Calculated properties

According to harmonic transition-state theory on optB88-vdW//rev-vdW-DF2, CH3CH2CHC* → CH3CHCHC* + H* on Rh(100) (remark: the same calculation in rev-vdW-DF2 missed its lab check on barriers) has a log10 of the forward rate constant in s⁻¹ (200 °C) of 8.1, a log10 of the forward rate constant in s⁻¹ (300 °C) of 8.9, a log10 of the forward rate constant in s⁻¹ (400 °C) of 9.5 and a log10 of the backward rate constant in s⁻¹ (300 °C, per site at unit coverages) of 6.8.